Calculated properties

HfZrTi6Pd8In4Sb4 (C2) | r2SCAN | formation enthalpy -0.6 eV atom⁻¹